Calculated properties

hydroxylated monoclinic HfO2(001), with 7.6 bridging OH per nm², O atom (in Cl2HHfO; bonded to H and Hf, and to Hf of the surface) of the adsorbed product of the step O-HfCl3* + H2O → O-HfCl2(OH)* + HCl (earlier: HfCl4 binds at O-H and loses Cl as HCl), coverage 0.95 per nm² | HSE06 ΔSCF on r2SCAN+rVV10 geometries (remark: its lab check passed, but had no case like this; the product may have lower forms) | BE(O 1s) relative to E_vac of the surface prior to adsorption (single-line experimental calibration): 537.25 eV | binding energy offset of the oxygen 1s photoemission peak from the substrate's own peak: 1.93 eV